C$_{7}$H$_{7}$N$_{5}$O$_{3}$ (P$\bar{1}$)
functional: r2SCAN+rVV10 shifted to the HSE06 gap
lowest photon energy with direct absorption coefficient α$_{dir}$ ≥ 1 μm⁻¹: 4.16 eV
theoretical E$_{onset}$ − E$_{g}$: 0.09 eV
lowest photon energy with direct absorption coefficient α$_{dir}$ ≥ 10 μm⁻¹: 4.45 eV
direct optical absorption coefficient α at λ = 589 nm: 0.00 per μm
ideal solar cell efficiency for a 0.5 μm thick absorber with direct absorption only: 0.0 %

Y$_{4}$Si$_{3}$S$_{12}$ (R3c)
functional: r2SCAN shifted to the HSE06 gap
lowest photon energy with direct absorption coefficient α$_{dir}$ ≥ 1 μm⁻¹: 3.40 eV
theoretical E$_{onset}$ − E$_{g}$: 0.33 eV
lowest photon energy with direct absorption coefficient α$_{dir}$ ≥ 10 μm⁻¹: 3.97 eV
direct optical absorption coefficient α at λ = 589 nm: 0.00 per μm
ideal solar cell efficiency for a 0.5 μm thick absorber with direct absorption only: 1.6 %